Calculations on an atomically thin sheet of HfS$_2$ (hafnium sulfide) in No. 194 (1 monolayer) with DFT-r2SCAN yield an electron affinity (EA) of 5.83 eV. Calculations on an atomically thin sheet of BiSbTe$_3$ with DFT-HSE06 yield an electron affinity (EA) of 4.19 eV. Calculations on chalcopyrite AgGaS$_2$(110) surface (8.2 Å thick film) with DFT-r2SCAN yield an electron affinity (EA) of 4.05 eV. With optB86b-vdW, we obtain for an atomically thin sheet of MoSeTe in No. 186 (thickness of 2 layers) (remark: doubtful) an electron affinity (EA) of 4.88 eV. In the lab, SnO2 (rutile, P42/mnm) shows an electron affinity of 4.5 eV (approximate, from conduction band minimum versus vacuum). Calculations on the (0001) surface of SnO2 in P3221 (14.6 Å film) with HSE06@PBE yield an electron affinity (EA) of 5.46 eV. Calculations on tetragonal SiS$_2$(110) surface (11.4 Å thick film) with DFT-PBE yield an electron affinity (EA) of 4.31 eV. With B3LYP, we obtain for the (010) surface of AlTaN2O in Cc (9.2 Å film) an electron affinity (EA) of 3.28 eV. With DFT-r2SCAN, we obtain for Ge$_2$Sb$_2$Te$_5$(010) surface in No. 8 (6.0 Å thick film) an electron affinity (EA) of 3.72 eV. Measurements on SiO2 (amorphous) find an electron affinity of 0.9 eV (298 K). With DFT (LDA), we obtain for SiO$_2$(100) surface in No. 141 (7.0 Å thick film) an electron affinity (EA) of 2.98 eV. In experiments on AlN (phase not stated), the electron affinity is 1.9 eV (clean surface, approximate). Calculations on layered hexagonal AlN(11$\bar{2}$0) surface (5.0 Å thick film) with DFT (LDA) yield an electron affinity (EA) of 3.27 eV. Calculations on the (11-20) surface of InAlSb2 in R3m (11.1 Å film) with DFT (LDA) yield an electron affinity (EA) of 4.39 eV. When HfO2 (phase not stated) is measured, the electron affinity is 2.5 eV. With DFT-PBEsol, we obtain for baddeleyite-type HfO$_2$(001) surface (10.5 Å thick film) (remark: doubtful: the cells may differ in a second way, such as a distortion that only some of them made, so their differences needn't come from the stated change) an electron affinity (EA) of 3.04 eV.